Simulation summary

compound  space group  method  elastic shear modulus [GPa]  Young's modulus [GPa]  Poisson's ratio ν  ρ_calc [g/cm3]  hydrostatic bulk modulus [GPa]  universal anisotropy  experiment
tetragonal MgAu5Te  P4/mmm, #123  r²SCAN  20.9  58.6  0.40  13.5  101  0.24  -
trigonal Y3Ga5HfO14  P321, #150  r²SCAN  35.9  99.6  0.39  5.97  144  1.4  -
trigonal BaScPt2Ga2  P-3m1, #164  r²SCAN  23.9  65.5  0.37  8.99  80.1  1.6  -
hexagonal Li3Sb  -  r²SCAN  25.8  59.9  0.16  3.00  29.4  0.62  density 2.98 g/cm³ (α, X-ray density)
hexagonal Y8Te  P-62m, #189  r²SCAN  28.0  69.4  0.24  4.82  44.5  0.18  -
HfMoN  P4/nmm  r²SCAN  157  394  0.26  12.1  268  0.18  -
TlOsBr6  C2/c  r2SCAN+rVV10  5.4  14.4  0.33  5.97  13.9  3.8  -
orthorhombic Ga3AsTe3  Pmn2_1, #31  r2SCAN+rVV10  25.6  63.5  0.24  5.56  40.5  0.85  -
orthorhombic CoFeTa4O12  Cmmm, #65  r2SCAN+U  89.9  235  0.31  8.23  205  1.2  -
rhombohedral MgZr3Co8  R3m, #160  r²SCAN  39.5  109  0.38  7.77  151  2.2  -
orthorhombic YAlSi  Cmcm, #63  r²SCAN  68.8  166  0.20  4.07  93.6  0.23  -
monoclinic Ca2SnMoO6  P2_1/c, #14  r²SCAN  81.5  211  0.30  5.32  172  0.15  -
monoclinic Na6HF5  C2/m, #12  r²SCAN  32.6  79.7  0.22  2.63  47.8  0.18  -
Sc5ZrAu4  P4/mmm  r²SCAN  41.2  109  0.32  9.05  99.6  0.37  -
tetragonal Zr5Mn4Zn  P4/mmm, #123  r²SCAN  49.8  126  0.26  6.53  89.0  0.84  -
MgRh3Ga2  P4/mmm  r²SCAN  91.4  234  0.28  9.43  175  0.02  -